Computed values

In the lab, unstrained CdTe (F-43m) shows a hole mass of 0.72 m_e. At the PBEsol+D3 level, zinc-blende CdTe (-0.5% biaxial strain in the (110) plane) shows a hole mass (harmonic mean over directions) of 0.128 m_e. Experiment gives unstrained ZnO (P63mc) a = 3.249, c = 5.206 Å. Experiment gives unstrained ZnO (zincite, P63mc) a density of 5.68 g/cm³ (from specific gravity). At the PBEsol level, wurtzite ZnO in P63mc (-0.75% biaxial strain in the (0001) plane) shows a lattice constant a of 3.207 Å, a lattice constant c of 5.255 Å, a density of 5.773 g/cm³, a mean distance to the nearest neighbour of 1.965 Å, a shortest distance from O to its first shell of neighbours of 1.965 Å and a longest distance from O to its first shell of neighbours of 1.971 Å.